First-principles data

HSE06 hybrid DFT gives CrS2 (R-3m) a calculated band gap of 0.00 eV.
r²SCAN+rVV10 predicts that KCuScSe3 (No. 11) has a mean Bader basin volume (K) of 20.9 Å³, a mean Bader basin volume (Cu) of 13.1 Å³, a mean Bader basin volume (Sc) of 10.6 Å³ and a mean Bader basin volume (Se) of 33.6 Å³.
r2SCAN meta-GGA gives ScMgSi (No. 62) a magnetisation of 0.064 T and a spin polarisation at Fermi level of 9 %.
r²SCAN+U shifted to the HSE06 gap gives SrFe3(P2O7)2 (No. 14) an onset of direct absorption at 1 per μm of 4.57 eV, a calculated onset above band gap of 0.56 eV, an onset of direct absorption at 10 per μm of 6.46 eV, a direct absorption at 589 nm of 0.00 per μm and an efficiency of an ideal solar cell 0.5 μm thick by direct absorption of 0.0 %.